First-principles data

cubic Y$_2$O$_3$, calcium–hafnium defect pair (CaY–HfY), charge -1, spin 1/2, on the Y site with 6 O at a mean 2.28 Å and the Y site with 6 O at a mean 2.28 Å, about C1 symmetry, nucleus: Y with 6 O at 2.24 to 2.38 Å, 3.8 Å from the atom with the most spin | r²SCAN on HSE06 geometries (remark: hardly checked against measurements for such a metal; the orbital term is left out, and may be large; the isotropic part lacks core polarization) | ⁸⁹Y isotropic hyperfine coupling constant: -26.1 MHz | anisotropic ⁸⁹Y hyperfine parameter b (A∥ = a + 2b): -3.28 MHz
unsupported 8-cation-layer (001) slab cleaved from ferroelectric o-Hf$_{0.5}$Zr$_{0.5}$O$_2$ (Pca21), polar axis c, Hf and Zr in alternate planes, with 1 × (OH⁻ added on the positive face and H⁺ added on the negative face) per 26 Å² cell | one-shot HSE06 on r²SCAN+rVV10 orbitals and geometries (remark: not checked against measurements; rough, as the bare film leaves this phase) | ΔE$_{rxn}$ per pair of charges added to the faces (clean-slab reference, H$_2$O consumed, exothermic if negative): -0.179 eV
wurtzite GaN (P63mc), Fe on Ga's site next to Li on Ga's site, charge -2, spin 5/2, about Cs symmetry, nucleus: N with 1 Fe at 1.88 Å, 2 Ga at 1.88 Å and 1 Li at 2.08 Å, 1.88 Å from the atom with the most spin | r²SCAN on HSE06 geometries | ¹⁴N nuclear quadrupole coupling constant: -1.37 MHz | local spin population from Voronoi analysis: 0.283 electrons
decomposition of adsorbed BH$_2$OC(CF$_3$)(CHC(CF$_3$)(O)) to adsorbed hfac and BH$_2$ on Rh(100), hfac: hexafluoroacetylacetonate | rev-vdW-DF2 | length of the breaking B-O bond in the transition state: 1.98 angstrom | modulus of the imaginary harmonic frequency of the transition structure on a rigid slab: 361 cm^-1 | q$_{Bader}$(ads) at the TS: -0.98 e | zero-point vibrational energy correction to the forward reaction barrier: -0.05 eV
hydroxylated α-cristobalite SiO$_2$(101) (single silanols, 4.9 OH/nm²), band of the O-H stretch of OH bonded to Hf (the higher in wavenumber of 2 such; one mode per cell) at the reacting site after the step Hf-O-H* + SiMe3(NMe2) → Hf-O-SiMe3* + HNMe2 (earlier: HfCl4 binds at O-H and loses Cl as HCl, then H2O replaces the grafted group's Cl with OH, releasing HCl (three times)), 1.6 nm² cell | r²SCAN+rVV10 (remark: the product may have lower forms) | mean bond length ⟨r⟩ of the stretching bonds: 0.959 angstrom | longitudinal Cartesian force constant between the bonded atoms: 51.3 eV/Å²
hydroxylated m-HfO$_2$(-111) (2.3 terminal OH nm⁻², 2.3 bridging OH nm⁻²), reaction O-H* + TiI4 → O-TiI3* + HI (first ligand exchange), 1.31 nm² cell | HSE06-D3(BJ)//r²SCAN+rVV10 | theoretical initial band gap E$_g$ of the thin slab with its surface states: 5.93 eV | highest occupied level of the slab relative to the vacuum level before the reaction: -7.75 eV | slab ε$_{LUMO}$ referenced to the vacuum level (before reaction): -1.82 eV | theoretical thin-slab band gap with surface states for the product surface after any gaseous product has desorbed: 2.36 eV | highest occupied level of the slab relative to the vacuum level after the reaction and removal of any gaseous product: -6.76 eV | slab LUMO energy relative to vacuum after the reaction step (any gaseous product removed): -4.40 eV
SiO2 on 4H-SiC(1-100), O atom (bonded to 1 C at 1.56 Å and 2 Si at 1.71 to 1.76 Å; 1.8 Å from the defect's centre; 0.8 Å into the amorphous SiO2 from the interface) at a Si dangling bond (backed by three C) (charge +1; 0.6 Å into the 4H-SiC from the interface) in a stack | HSE06 ΔSCF (remark: atoms' shifts narrowly missed their lab check; one small model of the interface) | core-level shift (CLS) of O 1s from its mean binding energy inside the pristine (defect-free) amorphous SiO$_2$: 2.02 eV
zinc-blende GaAs, magnesium–tellurium defect pair (MgGa–TeAs), charge 0, atom: Te with 3 Ga at 2.65 Å and 1 Mg at 2.75 Å, part of the defect | HSE06 ΔSCF on r²SCAN geometries (remark: such values missed their lab check, which had only other elements; one k-point can split like atoms by about 0.3 eV) | Te 3d XPS chemical shift vs. Te on the As site (q = +1): -0.48 eV
wurtzite AlN, zirconium–nitrogen defect pair ($\mathrm{Zr_{Al}}$–$\mathrm{N_{i}}$), charge -2, atom: Al with 5 N at 1.94 to 2.01 Å, 1.9 Å from the defect | PBEsol ΔSCF on r²SCAN geometries (remark: such values missed their lab check, which had only other elements) | Al 2p binding energy shift with respect to the pristine bulk: -1.24 eV
H-terminated Si$_{0.5}$Ge$_{0.5}$(100)-(2×1), one H per dimer atom, with added O at 3.3 nm⁻², recoil ejection of SiO from the surface, kick along the outward normal to the group SiO as a whole with ligands that it shared with its neighbours, which has 3 Si-Ge and 1 O-Si bonds to the surface and whose Si lies 3.54 Å below the highest atom, 1.22 nm² cell at 0 K, one trajectory after a recoil of 14.81 eV | r²SCAN molecular dynamics | ΔPE at 6.86 fs: 2.47 eV | ΔPE at 14.94 fs: 4.15 eV | ΔPE at 23.72 fs: 5.34 eV | ΔPE at 34.13 fs: 7.18 eV | ΔPE at 46.13 fs: 7.26 eV | ΔPE at 56.53 fs: 8.63 eV
gaseous Si(nBu)F2, name: butyldifluorosilicon | binary-encounter-Bethe (BEB) theory on G0W0 levels//ωB97X-D3(BJ) (remark: not checked against measurements) | electron impact energy at maximum σ$_{ion}$: 82 eV
vitreous LaAlO$_3$, reaction Al-O + CH3OH → Al-OCH3 + H-O of one molecule with one Al-O bond, at one 1.75 Å bond picked as typical, with the attacked Al bonded to 4 O, and the leaving O to 2 Al and 2 La at angles of 85°, 121° and 126° to the bond | r²SCAN+rVV10 (remark: this method missed its lab check on reaction energies; a learned potential made the glass; other bonds change too; the search is unsure in glasses with a metal; the attacked bond doesn't fully break) | ΔE$_r$ with respect to the isolated gas molecule and the empty glass host (exothermic if < 0): 2.23 eV
amorphous indium gallium oxide with an atomic In:Ga ratio of 1:2, O atom (bonded to 1 In and 2 Ga; 2.61 Å from the defect) at an O vacancy holding two H (charge 0; as two H on metals; the missing O was bonded to 3 Ga; nearest metals Ga at 1.9 Å, Ga at 2.3 Å, Ga at 2.7 Å, Ga at 3.0 Å and Ga at 3.3 Å) | r2SCAN meta-GGA (remark: such values missed their lab check; a learned potential made the glass; includes a lasting rearrangement of the glass) | ¹⁷O quadrupole coupling constant (C_Q): 5.15 MHz | asymmetry parameter η of the electric field gradient tensor: 0.71
rutile SnO2 (P42/mnm), Mo on Sn's site, charge +1, spin 1/2, about D2h symmetry, nucleus: O with 3 Sn at 2.05 to 2.08 Å, 3.8 Å from the atom with the most spin, mean of 4 alike | PBEsol on HSE06 geometries | isotropic ¹⁷O hyperfine constant A$_{iso}$: -19.5 MHz | A$_{dip}$(¹⁷O) (A∥ = A$_{iso}$ + 2A_dip): -1.05 MHz | nuclear quadrupole coupling constant of ¹⁷O: 6.63 MHz | local spin population from Voronoi analysis: 0.009 electrons
parallel GaSe bilayer along the AbbA BccB → AbbA CaaC sliding path, under a vertical pressure of 1 GPa, sites lettered from the bottom, anions in capitals | rev-vdW-DF2 (remark: not checked against measurements; sensitive to the choice of valence shells) | Frenkel-Kontorova shear soliton energy: 0.834 eV/nm | tensile domain wall energy (Frenkel-Kontorova model): 1.339 eV/nm | tensile domain-wall width w from the Frenkel-Kontorova (FK) model: 5.33 nm
aqueous-phase silicon–nitrogen bond scission by H$_2$PO$_4$⁻ in silicon oxynitride modeled as the Si(OSiH$_3$)$_3$-NHSiH$_3$ cluster, 3 further explicit waters, etchant at 1 mol/L, associative path | r²SCAN-D4/SMD//B3LYP-D4 (remark: this method missed its lab check) | relative free energy of the product complex (PC) at 25 °C, with the sum of the isolated reactants set to zero: -12.7 kJ/mol
cluster of 6 indium atoms on the otherwise adsorbate-free (110) face of rutile TiO$_2$, unreacted with the surface | r²SCAN+rVV10 (remark: this method missed its lab check; a larger cell may hold a lower, longer shape; depends on the slab's thickness; the flat form isn't level) | E$_{upright}$/heaped − E$_{flat}$: 0.32 eV
gaseous ZnEt2(NHMe2), name: (dimethylamine)diethylzinc | G0W0@ωB97X-D3(BJ)//ωB97X-D3(BJ) (remark: not checked against measurements) | electron binding energy of occupied level 8, numbered downward from the highest with degenerate levels taken together: 13.7 eV | electron binding energy of occupied level 9, numbered downward from the highest with degenerate levels taken together: 13.7 eV | electron binding energy of occupied level 10, numbered downward from the highest with degenerate levels taken together: 14.1 eV | electron binding energy of occupied level 11, numbered downward from the highest with degenerate levels taken together: 14.2 eV | electron binding energy of occupied level 12, numbered downward from the highest with degenerate levels taken together: 14.5 eV | electron binding energy of occupied level 13, numbered downward from the highest with degenerate levels taken together: 14.5 eV
(0001) face of bare titanium, ordered monolayer of the phosphonic acid C4H11O3P (R-PO(OH)2 → RPO3H* + ½ H2, R = butyl), 3.85 molecules per nm², 2 per cell | BEEF-vdW on rev-vdW-DF2 geometries (remark: not checked against measurements; r2SCAN+rVV10's magnetism here may be an artefact) | work function of the surface without the monolayer: 4.53 eV
clean (0001) surface of ruthenium, band of the umbrella of CH3 bonded to N (mixed with the antisymmetric deformation of CH3 bonded to Si; 2 modes per cell) at the reacting site after the step SiMe3* → SiMe2* + Me* (earlier: SiMe3(NMe2) dissociates at its bond to NMe2), 1.0 nm² cell | rev-vdW-DF2 (remark: not checked against measurements; the product may have lower forms) | IR intensity per cell from the dynamic dipole normal to the surface: 1.6 km/mol
gaseous MoCl4(NCMe), name: (acetonitrile)tetrachloromolybdenum | G0W0@ωB97X-D3(BJ)//ωB97X-D3(BJ) (remark: not checked against measurements) | electron binding energy of occupied level 13, numbered downward from the highest with degenerate levels taken together: 13.4 eV | electron binding energy of occupied level 14, numbered downward from the highest with degenerate levels taken together: 14.3 eV | electron binding energy of occupied level 15, numbered downward from the highest with degenerate levels taken together: 16.6 eV | electron binding energy of occupied level 16, numbered downward from the highest with degenerate levels taken together: 17.4 eV | electron binding energy of occupied level 17, numbered downward from the highest with degenerate levels taken together: 18.8 eV | electron binding energy of occupied level 18, numbered downward from the highest with degenerate levels taken together: 23.7 eV
a shorted capacitor of wurtzite Al0.67Sc0.33N (0001) between Mo(110) electrodes, 8 cation planes thick, ordered alloy with zigzag chains of the rarer cation, bcc Mo strained to fit the film, abrupt single-domain model, with Hf in place of all the outermost cations at its top interface, polarized away from the top interface | PBEsol on r²SCAN+rVV10 geometries (remark: not checked against measurements) | E$_z$ in the film (+z along the out-of-plane polarization): 2.4 MV/cm
orthorhombic Ca2 Cd1 Pt2 (Immm) | DFT (PBEsol) | unit-cell edge length a: 4.4335 angstrom | b: 5.795 angstrom | cell parameter along the c axis: 8.4614 angstrom
V_O near the a-Al$_2$O$_3$/1L-MoS$_2$ interface, 3.7 Å into the amorphous Al2O3 from interface 1, total charge +1, reaction: H in the O vacancy → the vacancy + H on a nearby anion | r²SCAN+rVV10 (remark: one path at one site in one model; not checked against measurements) | energy barrier from the initial state to the transition state: 3.05 eV | activation energy of the reverse reaction: 0.22 eV | ΔE$_{rxn}$: 2.83 eV
F-substituted α-MoO$_3$(010) (initially bare, 5.4 O replaced per nm², 2 F per replaced O), reaction O(surface) + 2 HF(g) → 2 F(surface) + H2O(g), 1.29 nm² cell | rev-vdW-DF2//r²SCAN+rVV10 (remark: not checked against measurements; a rebuilt layer, which a real surface needn't reach; the slab may be too thin) | average ΔE of reaction over the coverage range from 3.1 per nm² to the present coverage: -0.36 eV
stibnite Sb$_2$S$_3$ (Pnma), interstitial magnesium ($\mathrm{Mg_{i}}$) | HSE06 hybrid DFT (remark: a lower state may be missing; this method missed its lab check) | transition level ε(2+/0) measured from the VBM: 1.33 eV | transition level ε(2+/0) measured down from the CBM: 0.51 eV
clean (110) surface of molybdenum, Ta atom (bonded to 4 N, and to Mo of the surface) of intact adsorbed Ta(NtBu)(NEt2)3, coverage 0.65 per nm² | r²SCAN ΔSCF on r²SCAN+rVV10 geometries (remark: not checked against measurements; less sure for a transition metal in a compound) | core-level Ta 4f7/2 binding-energy shift (relative to Ta bonded to 4 N in gaseous Ta(NtBu)(NEt2)3, after adding the adsorbate-free surface's work function): -0.81 eV | initial-state part of the Ta 4f7/2 shift (relative to Ta bonded to 4 N in gaseous Ta(NtBu)(NEt2)3, after adding the adsorbate-free surface's work function): 1.83 eV | final-state (screening) part of the Ta 4f7/2 shift (relative to Ta bonded to 4 N in gaseous Ta(NtBu)(NEt2)3, after adding the adsorbate-free surface's work function): -2.64 eV
OH-terminated amorphous InGaZnO$_4$ (6.9 OH nm⁻²), band of the Si-H stretch of SiH3 bonded to O (the 3rd highest in wavenumber of 3 such; one mode per cell) at the reacting site before the step O-SiH3* + H2O → O-SiH2(OH)* + H2 (earlier: SiH3(NiPr2) binds at O-H and loses NiPr2 as HNiPr2), 1.2 nm² cell | DFT (PBEsol) (remark: not checked against measurements; one small patch, and a learned potential made the glass; rough, from few k-points) | IR band intensity per simulation cell (sum over both field directions parallel to the surface): 460 km/mol
vitreous Y$_2$Si$_2$O$_7$, one Ne atom, at one cell's bottleneck, in a ring of 3 Y, 1 Si and 4 O atoms, centred 1.74 Å from the nearest atom of the undisturbed glass, closest contact Ne to O 2.27 Å | PBE0-D3(BJ) on r²SCAN+rVV10 geometries (remark: not checked against measurements; a learned potential made the glass; bonds of the glass change) | permeation barrier (highest point on the lowest-barrier path through the glass, relative to the free gas): 1.61 eV | migration energy E$_m$ (deepest site to the peak of the lowest-barrier path across the glass): 1.47 eV
monoclinic Ga$_2$O$_3$, chlorine–magnesium defect pair (ClO–MgGa), charge +1, spin 1/2, on the O site with 3 Ga at a mean 1.91 Å and the Ga site with 6 O at a mean 2.00 Å, about C1 symmetry, nucleus: Mg with 5 O at 1.95 to 2.17 Å and 1 Cl at 2.40 Å, part of the defect, 2.17 Å from the atom with the most spin | r²SCAN on HSE06 geometries (remark: the sign means little, as η is near 1) | C$_Q$(²⁵Mg): 8.04 MHz
gas-phase reaction Hf(CH$_3$O)$_4$ + PH$_3$ → Hf(CH$_3$O)$_3$(PH$_2$) + CH$_3$OH | ωB97X-D3(BJ) | length of the reacting Hf–O bond in the first reactant: 1.93 angstrom | Hf-O Mayer BO (reacting bond, reactant 1): 0.98 | first reactant's Hirshfeld charge on hafnium: 0.88 e | H–P interatomic distance for the bond undergoing reaction in the second reactant: 1.42 angstrom | H-P Mayer BO (reacting bond, reactant 2): 0.98
stack of ZrO$_2$ (monoclinic, (010) orientation) between TiN(001) electrodes with its oxygen content raised by 5.5 atoms/nm², O atom (bonded to 3 Zr at 2.09 to 2.11 Å; 2.8 Å from the defect's centre; 4.7 Å into the monoclinic ZrO2(010) from the electrode's outer plane) at interstitial O (4.3 Å into the monoclinic ZrO2(010) from the electrode's outer plane) in a stack | r²SCAN ΔSCF (remark: atoms' shifts narrowly missed their lab check; one small model of the interface; includes a wider rearrangement of the stack) | ΔBE (O 1s, same atom, with defect minus without): -0.39 eV